Computed values

| crystal | space group | system | method | remark | average electron effective mass [mₑ] |
|---|---|---|---|---|---|
| KH2PO3S | Cm | +1% biaxial strain parallel to (001) | vdW-DF | - | 0.47 |
| Li2Ba2AsBi | P-6m2 | - | HSE06 | doubtful | 0.19 |